Calculated properties

Within r²SCAN+U+rVV10, FeNbI<sub>6</sub> (space group No. 1) is found to have a mean atomic volume of 36.1 Å³/atom.